{"formula": "VHf2S2Se4", "sg": "C2", "xc": "BEEF-vdW", "mean atomic volume [Å^3/atom]": 25}